Simulation summary

| Compound | Symmetry | Case | Method | Remark | Result |
|---|---|---|---|---|---|
| α-Al$_{2}$O$_{3}$ | - | arsenic substituting for aluminum, charge -1, spin 1/2, about C3 symmetry, nucleus: O with 4 Al at 1.87 to 1.99 Å, 2.9 Å from the atom with the most spin, mean of 3 alike | HSE06 | - | p-projected spin magnetization within the atom's PAW sphere 0.015 electrons |
| vacancy-compensated Sc-doped Pca2₁ HfO$_{2}$, Sc on 12.5% of cation sites and vacancies on 3.12% of O sites | - | one Hf$_{28}$Sc$_{4}$O$_{62}$ quasi-random supercell as a single-domain (001) film, equibiaxial strain of -2%, Voigt axes set with 1 on the long axis and 3 on the polarization vector counted from the fluorite structure | PBEsol | not checked against measurements | piezoelectric modulus e$_{33}$ -0.50 C/m2; piezoelectric modulus e$_{31}$ -0.19 C/m2; piezoelectric modulus e$_{32}$ -1.10 C/m2; piezoelectric modulus e$_{15}$ 0.14 C/m2; piezoelectric modulus e$_{24}$ 0.69 C/m2 |
| the gas-phase dissociative electron attachment e⁻ + SeO2Cl2 → SeO2Cl⁻ + Cl | - | - | ωB97M-V//ωB97X-D3(BJ) | not checked against measurements | thermochemical reaction threshold ΔE(0 K) -2.53 eV |
| YCoAl$_{2}$ | Cmcm | r2SCAN-relaxed structure, a < c < b | r²SCAN | - | ⟨v$_{F}$⟩ 3.71 ×10⁵ m/s |
| clean bixbyite In$_{2}$O$_{3}$(111) | - | reaction In* + TaF5(g) → [1 Ta in In's place, with 2 F adsorbed]* + InF3(g) at a top In atom (originally bonded to 5 O), 1.78 nm² surface cell | RPBE//r²SCAN+rVV10 | not checked against measurements | reaction energy of the conversion 0.58 eV |
| hydroxylated hexagonal La2O3(0001), with 10.0 OH per nm² | - | surface O atom (bonded to 5 La; 3.2 Å below the surface's top heavy atom; one of 4 alike) | PBEsol ΔSCF on r²SCAN+rVV10 geometries | its lab check passed, but had no case like this; one of several forms of this termination; the surface is metastable, as it has a lower form; a little less sure, as it converged slowly | vacuum-referenced O 1s core-level binding energy calibrated against one experimental peak 532.16 eV |
| vacuum-separated HfO$_{2}$ (001) slab containing 2 cation planes and constructed from the non-centrosymmetric orthorhombic structure (space group Pca2_1) | - | spontaneous polarization along c, positive termination takes up 1 OH⁻ and negative termination 1 H⁺, both per 26 Å² | PBEsol on r²SCAN+rVV10 geometries | not checked against measurements | E$_{surf}$ (mean of both faces, relative to the crystal and free H2O at 0 K) 1.1 J/m2; relative energy ΔE taking the bulk m-phase (P21/c) and isolated H$_{2}$O at 0 K as zero 1000.1 meV per cation; polymorph energy of the bulk from which the slab was cut, measured from the monoclinic (P21/c) bulk 60.0 meV per cation |
| the gas-phase dissociation Hf(EtCp)(NMe2)⁺ (rearranged) → Hf(NMe2) + EtCp⁺ | - | - | ωB97M-V//ωB97X-D3(BJ) | not checked against measurements; a ground state's spin is unsure | fragmentation energy at 0 K 6.89 eV |
| a single Ru adatom on bare WC(0001), ending in W | - | - | RPBE | the same calculation in r2SCAN+rVV10 missed its lab check on metal adatoms | atomic adsorption energy with respect to the isolated atom (negative means binding) -5.541 eV |
| the gas-phase ion-pair formation e⁻ + C5F10O → (CF3)2CFCO⁻ (as loosely held pieces) + CF3⁺ + e⁻ | - | parent molecule: perfluoro(3-methyl-2-butanone) | ωB97M-V//ωB97X-D3(BJ) | not checked against measurements | thermochemical reaction threshold ΔE(0 K) 9.78 eV |
| the reaction Mo(HF)NF* → MoNF* + HF* on Mo/N-terminated β-Mo2N(001) | - | - | RPBE//rev-vdW-DF2 | this method puts whole depositions too far uphill | reaction energy E$_{rxn}$, non-interacting separate adsorbates -0.39 eV |
| cobalt–cesium neutral-atom pair in isolation | - | lowest-energy state found, separate α and β spatial orbitals | scalar-relativistic r²SCAN | - | excess of α over β electrons at an interatomic distance of 0.9 Å 0.00; excess of α over β electrons at an interatomic distance of 1 Å 0.00; excess of α over β electrons at an interatomic distance of 1.1 Å 0.00; excess of α over β electrons at an interatomic distance of 1.2 Å 0.00; excess of α over β electrons at an interatomic distance of 1.3 Å 0.00; excess of α over β electrons at an interatomic distance of 1.4 Å 0.00 |
| clean C54-TiSi$_{2}$(001) | - | surface Si atom (bonded to 2 Si and 4 Ti, and to Ta of the adsorbate; 0.1 Å below the adsorbate-free surface's top heavy atom) beside reacted Ta(NMe2)5 (split into C8H24N4Ta (on Si and Ti) and C2H6N (on Ti)), surface concentration Γ = 0.64 nm⁻² | r²SCAN ΔSCF on r²SCAN+rVV10 geometries | its lab check passed, but had no case like this; the thin slab distorts; the surface is metastable, as it has a lower form; other products may be lower | Si 2p3/2 core-level binding energy (CLBE, Fermi-level reference, aligned to one measured peak) 98.83 eV; Si 2p3/2 CLS relative to the substrate component -0.14 eV; initial-state term of ΔE$_{B}$(Si 2p3/2) relative to the substrate line -0.11 eV; final-state contribution to the Si 2p3/2 core-level shift relative to the substrate peak -0.03 eV |
| aqueous cleavage of the Si-Cl bond of Si(OSiH3)3-Cl (a cluster model of SiO2 with leftover Cl) by acid hydrolysis with H3O⁺ | - | microsolvated by 3 extra waters, 1 mol/L etchant, associative route | LC-ωPBE-D3(BJ)/SMD//B3LYP-D4 | this method missed its lab check; probably too high, as the hydronium must stay beside the bond | activation free energy at 25 °C (largest rise from the reactants or any earlier minimum) 82.7 kJ/mol; base-10 logarithm of the per-bond Eyring rate in s⁻¹ at 25 °C and an etchant concentration of 1 mol L⁻¹ -1.7 |
| C | Fd-3m | Cl on C's site, charge +1, spin 1, about C2v symmetry, nucleus: C with 4 C at 1.48 to 1.56 Å, 1.48 Å from the atom with the most spin, mean of 2 alike | DD-PBE0 on HSE06 geometries | - | A$_{iso}$(¹³C) -5.68 MHz; dipolar ¹³C hyperfine coupling constant T (A∥ = a$_{iso}$ + 2T) -0.49 MHz; atomic spin population (Voronoi partitioning) -0.002 electrons |
| gaseous BMe3(NH3) | - | name: amminetrimethylboron | r²SCAN-D4//ωB97X-D3(BJ) | not checked against measurements | first vertical ionization energy 9.18 eV; adiabatic ionization energy (AIE) 8.16 eV |
| amorphous SiO2 with 4.1 OH per nm² | - | cell's unreacted O-H bonds (1, held in place) around the step O-H* + SiMe3Cl → O-SiMe3* + HCl, 1.5 nm² cell | PBEsol Born charges | not checked against measurements; one small patch, and a learned potential made the glass; rough, from few k-points | total stretching-mode intensity I$_{IR}$ before the reaction step (surface-normal field) 23 km/mol |
| amorphous Si3N4 with 4.3 NH2 and 4.3 NH per nm² | - | MoCl5 adsorbed on a full inhibitor layer of CF3C2H4SH (bound by CF3C2H4SH + NH2* → C3H4SF3* + NH3; 3.4 per nm²), 1.16 nm² cell | transition-state theory on r²SCAN+rVV10 | not checked against measurements; one patch of a glass that a learned potential made; the slab has a lower form; with estimated vibrations | Arrhenius desorption activation energy of the intact molecule at 400 °C 0.52 eV; lg(A/s⁻¹) for desorption of the undissociated molecule, T = 400 °C 16.5; base-10 logarithm of the rate constant for desorption of the intact molecule in s⁻¹ at 250 °C 11.5; base-10 logarithm of the rate constant for desorption of the intact molecule in s⁻¹ at 400 °C 12.6 |
| GaAs(110) with full OH coverage of the surface Ga sites and full H coverage of the surface As sites (one per site) | - | reaction O-H* + MoO2Cl2 → O-MoO2Cl* + HCl (first ligand exchange), 1.35 nm² surface cell | r²SCAN+rVV10 | this method missed its lab check on barriers | barrier height referenced to the adsorbed state 0.67 eV; apparent activation energy (TS relative to the separated reactants) -0.62 eV; E$_{b}$,rev referenced to the adsorbed products 0.07 eV; overall energy barrier including desorption (largest rise from any state to a later one) 0.85 eV |
| SiBCN glass (H atomic fraction 8%, model stoichiometry Si$_{28}$B$_{24}$N$_{54}$C$_{8}$H$_{10}$) | - | one N2 molecule, at one cell's bottleneck, in a ring of 8 Si, 3 B and 11 N atoms, centred 1.91 Å from the nearest atom of the undisturbed glass, closest contact N to H 2.21 Å, at the transition state | r²SCAN+rVV10 | the glass is a bond-switching model; for the intact gas, which may also react with the glass | Bader charge q$_{mol}$ of the molecule -0.06 e; molecular bond length d 1.113 Å; maximum host-atom displacement 0.50 Å; distortion energy of the glass matrix 0.35 eV |
| adsorbed CH$_{3}$CC on Ru(10-15) | - | - | RPBE//rev-vdW-DF2 | the same calculation in rev-vdW-DF2 missed its lab check | E$_{f}$ (vs. CH$_{4}$(g), H$_{2}$(g)) 2.74 eV |
| gaseous InCp | - | - | PBE0-D3(BJ) | - | In-C internuclear separation (center-ligand) 2.616 Å; IAO atomic charge at the In center 0.35 e; central-atom In charge from Bader charge analysis 0.53 e |
| an O vacancy in a stack of monoclinic HfO2(010) between W(110) electrodes with 5.6 more O per nm² | - | 1.9 Å from the electrode's outer plane at interface 2, at a site bonded to 2 Hf + 1 W, 9.4×10¹³ per cm² | r²SCAN | one site in one model; only its sign was checked against measurements | change in the barrier to electrons at the gate electrode (positive when the effective work function goes up) -0.09 eV |
| gas-phase ligand-exchange reaction WO2Cl2 + Si2H6 → WH(O)2Cl + SiH3SiH2Cl | - | - | transition-state theory with Eckart tunneling on r²SCAN-D4//ωB97X-D3(BJ) | not checked against measurements | log10 k at 100 °C (high-pressure limit, k in cm³ molecule⁻¹ s⁻¹) -29.1; log10 k at 200 °C (high-pressure limit, k in cm³ molecule⁻¹ s⁻¹) -26.0; log10 k at 300 °C (high-pressure limit, k in cm³ molecule⁻¹ s⁻¹) -24.0; log10 k at 400 °C (high-pressure limit, k in cm³ molecule⁻¹ s⁻¹) -22.5 |